a mean-field microkinetic model on RPBE//rev-vdW-DF2 (worse than guessing on published processes) predicts that thermal ALD of Rh on Rh(111) from RhF6, then Zn(C2H5)2 (doses: 10 Pa for 2 s then 100 Pa for 10 s, with 5 s purges) (remark: this model missed its lab check; no growth of Rh, with solid RhF3 favoured; that may be false, as this functional puts deposition too far uphill) has a net Rh growth per cycle (100 °C) of 0.00 atoms/nm², a net Rh growth per cycle (200 °C) of 0.00 atoms/nm² and a net Rh growth per cycle (300 °C) of 0.00 atoms/nm².